crystal & space group & functional & result \\
\hline
RhLa2S & Cmcm & r2SCAN+rVV10 & mean Bader effective charge QB of La 1.46 e; mean Bader effective charge QB of Rh -1.41 e; mean Bader effective charge QB of S -1.51 e \\
Sc3Hf2Zr3 & Immm & r²SCAN & mean Bader effective charge QB of Sc 1.12 e; mean Bader effective charge QB of Hf -0.62 e; mean Bader effective charge QB of Zr -0.70 e \\
Cs3NaBe2Cl8 & P-3m1 & r2SCAN+rVV10 & mean Bader effective charge QB of Cs 0.88 e; mean Bader effective charge QB of Na 0.88 e; mean Bader effective charge QB of Be 1.73 e; mean Bader effective charge QB of Cl -0.87 e \\
C5H10N10O2 & P-1 & r2SCAN+rVV10 & mean Bader effective charge QB of C 0.59 e; mean Bader effective charge QB of H 0.17 e; mean Bader effective charge QB of O -0.55 e; mean Bader effective charge QB of N -0.35 e \\
Ti2FePdCu2Al2 & P-4m2 & r²SCAN & mean Bader effective charge QB of Ti 1.35 e; mean Bader effective charge QB of Fe -1.41 e; mean Bader effective charge QB of Pd -1.86 e; mean Bader effective charge QB of Cu -1.02 e; mean Bader effective charge QB of Al 1.30 e \\
Cs2CuSbCl6 & Fm-3m & r2SCAN+rVV10 & mean Bader effective charge QB of Cs 0.87 e; mean Bader effective charge QB of Cu 0.77 e; mean Bader effective charge QB of Sb 1.59 e; mean Bader effective charge QB of Cl -0.68 e \\
ZnH2F14As2 & P-1 & r2SCAN+rVV10 & mean Bader effective charge QB of Zn 1.57 e; mean Bader effective charge QB of As 3.26 e; mean Bader effective charge QB of H 0.77 e; mean Bader effective charge QB of F -0.69 e \\
Yb5Si4 & Pnma & r²SCAN & mean Bader effective charge QB of Yb 1.36 e; mean Bader effective charge QB of Si -1.70 e \\
Mo2CoNi & Pmm2 & r²SCAN & mean Bader effective charge QB of Mo 0.42 e; mean Bader effective charge QB of Co -0.37 e; mean Bader effective charge QB of Ni -0.48 e \\
C16H18Cu3N2O18P4 & P-1 & r2SCAN+rVV10 & mean Bader effective charge QB of N -1.36 e; mean Bader effective charge QB of H 0.28 e; mean Bader effective charge QB of Cu 1.27 e; mean Bader effective charge QB of C 0.27 e; mean Bader effective charge QB of P 3.62 e; mean Bader effective charge QB of O -1.39 e \\
AgSrF4 & C2/m & r²SCAN & mean Bader effective charge QB of Ag 1.25 e; mean Bader effective charge QB of Sr 1.73 e; mean Bader effective charge QB of F -0.75 e \\
TiSrGe3 & P63/mmc & r²SCAN & mean Bader effective charge QB of Sr 1.37 e; mean Bader effective charge QB of Ti 1.23 e; mean Bader effective charge QB of Ge -0.87 e \\
Tl3Bi2TiTe6 & C2/m & r2SCAN+rVV10 & mean Bader effective charge QB of Tl 0.46 e; mean Bader effective charge QB of Bi 0.81 e; mean Bader effective charge QB of Ti 1.45 e; mean Bader effective charge QB of Te -0.74 e \\
Sc4BiN2S & P-6m2 & r²SCAN & mean Bader effective charge QB of Bi -1.00 e; mean Bader effective charge QB of Sc 1.64 e; mean Bader effective charge QB of N -2.05 e; mean Bader effective charge QB of S -1.45 e \\
Al2AgZr & P4/mmm & r²SCAN & mean Bader effective charge QB of Zr 1.12 e; mean Bader effective charge QB of Ag -1.16 e; mean Bader effective charge QB of Al 0.02 e \\
Ni4Al3Ge & R3 & r²SCAN & mean Bader effective charge QB of Ni -1.37 e; mean Bader effective charge QB of Al 1.88 e; mean Bader effective charge QB of Ge -0.17 e \\
Mn3Si & I4/mmm & r²SCAN & mean Bader effective charge QB of Mn 0.20 e; mean Bader effective charge QB of Si -0.61 e \\
PtSe2 & Cmcm & r²SCAN & mean Bader effective charge QB of Pt 0.10 e; mean Bader effective charge QB of Se -0.05 e \\
La3ScTe6 & Pnnm & r2SCAN+rVV10 & mean Bader effective charge QB of La 1.72 e; mean Bader effective charge QB of Sc 1.70 e; mean Bader effective charge QB of Te -1.14 e \\
PdAgZn2 & P2/m & r²SCAN & mean Bader effective charge QB of Pd -0.52 e; mean Bader effective charge QB of Ag -0.26 e; mean Bader effective charge QB of Zn 0.39 e \\
PtLaAs & I41md & r²SCAN & mean Bader effective charge QB of La 1.68 e; mean Bader effective charge QB of Pt -1.06 e; mean Bader effective charge QB of As -0.62 e \\
1T-TaS2 & - & r2SCAN+rVV10 & mean Bader effective charge QB of Ta 1.96 e; mean Bader effective charge QB of S -0.98 e \\
Ga2Rh & Pnma & r²SCAN & mean Bader effective charge QB of Rh -0.82 e; mean Bader effective charge QB of Ga 0.41 e \\
Be12Au & I4/mmm & r²SCAN & mean Bader effective charge QB of Au -1.48 e; mean Bader effective charge QB of Be 1.19 e \\